| formula | symmetry | theory | formation enthalpy [eV/atom] |
|---|---|---|---|
| Sr2YCu2FeO7 | Ima2 | r2SCAN+U | -2.34 |
| triclinic C18H2BrClF10 | No. 2 | r2SCAN+rVV10 | -0.55 |